Task: estimate the DFT-r2SCAN result for the Si_{Hf}–Sr_{Hf} center in m-hafnium(IV) oxide.
Answer: metastable transition level above valence band (-1/-2) 0.90 eV and metastable transition level above valence band (-2/-3) 4.69 eV